Simulation summary

According to RPA@r2SCAN, Ba3OS2 (P-3m1, no. 164) (P3m1 order with 33% unlike pairs) has an energy difference ΔE with respect to the P-3m1 arrangement having 33% dissimilar-atom pairs of -2.026 meV/atom. According to GGA-PBEsol, MgCd3SeTe3 (P3m1) has a transverse wave speed cT in a polycrystalline solid of 1.571 km/s and a ΘD (elastic) of 165.0 K.